Simulation summary

formula	symmetry	case	method	remark	minimum C–C nearest-neighbor distance [Å]	minimum C–Co nearest-neighbor distance [Å]	minimum C–Si nearest-neighbor distance [Å]	minimum Co–Co nearest-neighbor distance [Å]	minimum Co–Si nearest-neighbor distance [Å]	minimum Si–Si nearest-neighbor distance [Å]
CoSi (cobalt monosilicide)	No. 198	carbon atoms inserted at random interstitial positions, concentration of 6.2 per 100 lattice sites, magnetic moments initialized parallel	PBEsol	the interstitials may not be on their most stable site; a cell changed shape, which a film might not allow; not fully relaxed	2.49	1.82	1.79	2.33	2.12	2.45